Computed values

## CoRbCl₃ [P6₃/mmc, no. 194], calculated at 300 K
r²SCAN+U+rVV10 results
lattice thermal conductivity within one 100 nm grain (a): 0.57 W/(m K)
lattice thermal conductivity within one 100 nm grain (b): 0.57 W/(m K)
lattice thermal conductivity within one 100 nm grain (c): 2.5 W/(m K)

## LuYO2(O2) [Cm], at 300 K
r²SCAN results
lattice thermal conductivity within one 100 nm grain (a): 11 W/(m K)
lattice thermal conductivity within one 100 nm grain (b): 10 W/(m K)
lattice thermal conductivity within one 100 nm grain (c): 6.5 W/(m K)

## Ca₃Se₂S [P3̄m1, no. 164], calculated at 600 K
r²SCAN+rVV10 results
lattice thermal conductivity within one 100 nm grain (a): 3.7 W/(m K)
lattice thermal conductivity within one 100 nm grain (b): 3.7 W/(m K)
lattice thermal conductivity within one 100 nm grain (c): 2.9 W/(m K)

## Nb₃SBr₇ [P3m1, no. 156], calculated at 600 K
r²SCAN+rVV10 results
lattice thermal conductivity within one 100 nm grain (a): 2.1 W/(m K)
lattice thermal conductivity within one 100 nm grain (b): 2.1 W/(m K)
lattice thermal conductivity within one 100 nm grain (c): 0.44 W/(m K)

## CoCa₅O₆ [C2/m, no. 12], calculated at 300 K
r²SCAN+U results
lattice thermal conductivity within one 100 nm grain (a): 2.9 W/(m K)
lattice thermal conductivity within one 100 nm grain (b): 2.6 W/(m K)
lattice thermal conductivity within one 100 nm grain (c): 2.8 W/(m K)

## Hg₂Ag₂BaO₄ [P4/nbm, no. 125], calculated at 300 K
r²SCAN results
lattice thermal conductivity within one 100 nm grain (a): 1.1 W/(m K)
lattice thermal conductivity within one 100 nm grain (b): 1.1 W/(m K)
lattice thermal conductivity within one 100 nm grain (c): 1.4 W/(m K)

## UBaP₂S₈ [P4₂/mbc, no. 135], calculated at 300 K
r²SCAN+rVV10 results
lattice thermal conductivity within one 100 nm grain (a): 0.86 W/(m K)
lattice thermal conductivity within one 100 nm grain (b): 0.86 W/(m K)
lattice thermal conductivity within one 100 nm grain (c): 1.4 W/(m K)

## Co₂NiF₆ [P4₂/mnm, no. 136], calculated at 600 K
r²SCAN+U results
lattice thermal conductivity within one 100 nm grain (a): 3.6 W/(m K)
lattice thermal conductivity within one 100 nm grain (b): 3.6 W/(m K)
lattice thermal conductivity within one 100 nm grain (c): 5.8 W/(m K)